Calculated properties

CaZrN2 (space group R-3m) / r2SCAN / me* in the ab plane: 0.31 mₑ / electron effective mass along the c axis: 0.32 mₑ
Ra3Y4O9 (space group R32) / r2SCAN / me* in the ab plane: 0.54 mₑ / electron effective mass along the c axis: 0.32 mₑ
CoPO4 (space group P2_1) / r²SCAN+U / me* along b: 8.7 mₑ / effective mass of electrons in the [101] direction: 12 mₑ
RaBi2O6 (space group P-31m) / r2SCAN / me* in the ab plane: 0.40 mₑ / electron effective mass along the c axis: 0.54 mₑ
KCoAsO4 (space group R-3) / r²SCAN+U / me* in the ab plane: 0.43 mₑ / electron effective mass along the c axis: 0.59 mₑ
K2Zn3(SeO3)4 (space group C2/c) / r2SCAN / electron effective mass at 13° from [10−1]: 3.3 mₑ / electron effective mass at 24° from [101]: 11 mₑ / me* along b: 17 mₑ
C14H20O8 (space group C2) / r²SCAN+rVV10 / electron effective mass at 12° from [101]: 7.0 mₑ / me* along b: 13 mₑ / electron effective mass at 25° from [10−1]: 40 mₑ
TlNbH2Cl8 (space group P-1) / r²SCAN+rVV10 / effective electron mass at 16° to the b* axis: 1.8 mₑ / electron effective mass me* at 16° from a: 3.5 mₑ / effective mass of electrons at an angle of 2° to the normal of the ab plane: 13 mₑ
C18H15BrNO3P (space group P-1) / r²SCAN+rVV10 / effective mass of electrons at an angle of 5° to the normal of the ab plane: 4.5 mₑ / CB effective mass me* at 18° from the a* direction: 7.7 mₑ / electron effective mass me* (11° off the b-axis): 11 mₑ
Rb2SeCl4 (space group I4/mmm) / r²SCAN+rVV10 / me* in the ab plane: 0.62 mₑ / electron effective mass along the c axis: 25 mₑ
Tl2YGaCl6 (space group R-3) / r²SCAN+rVV10 / me* in the ab plane: 1.1 mₑ / electron effective mass along the c axis: 0.44 mₑ
C11H16ClN5O2 (space group Cc) / r²SCAN+rVV10 / electron effective mass along the c axis: 5.4 mₑ